First-principles data

Q: What does r2SCAN ΔSCF on r2SCAN+rVV10 geometries give for a surface Zr atom (bonded to 6 O, and to S of the adsorbate; 1.2 Å below the adsorbate-free surface's top heavy atom) beside reacted BuSH (split into C4H9S (on Zr) and H (on O)) on hydroxylated monoclinic ZrO2(-111), with 4.5 bridging OH per nm² (coverage 0.75 per nm²) (remark: its lab check passed, but had no case like this; its calibration, in a metal, may not carry over; other products may be lower; less sure for a transition metal in a compound)?
A: The EB(Zr 3d5/2) (adsorbate-free surface E_vac = 0, calibrated to one experimental line) is 186.03 eV.

Task: estimate the HSE06 ΔSCF on r2SCAN+rVV10 geometries result for a Zr atom (bonded to 4 Cl, and to O of the surface) of intact adsorbed ZrCl4 on dehydrated a-SiO2 (strained, exposed Si sites, 1.4 free OH nm⁻²) (coverage = 0.69/nm2) (remark: its lab check passed, but had no case like this; one small patch, and a learned potential made the glass; the surface is metastable, as it has a lower form; its calibration, in a metal, may not carry over; at best metastable, as a reacted form is lower; less sure for a transition metal in a compound).
Answer: EB(Zr 3d5/2) (adsorbate-free surface E_vac = 0, calibrated to one experimental line) 188.31 eV